Computed values

crystal	symmetry	case	theory	result
Ti2GaN MAX phase	-	Zr at the Ti position, 1 in 16	HSE06	density of states within about 0.4 eV of the Fermi level 0.314 states/eV per atom
CsCl-type VRu	-	Sb at the Ru position, 1 in 16	r2SCAN	density of states within about 0.4 eV of the Fermi level 1.314 states/eV per atom
LaCrFeP2	I-4m2	Cu substituting for Fe, 1 in 5	HSE06	density of states within about 0.4 eV of the Fermi level 0.347 states/eV per atom; spin polarisation near the Fermi level 19.51 %; net spin moment of the cell 28.18 μB; largest spin moment on one atom 3.365 μB
tetragonal ordered Ta0.5Nb0.5Se4	P422, no. 89	S at the Se position, 12.5% S	r2SCAN	density of states within about 0.4 eV of the Fermi level 0.250 states/eV per atom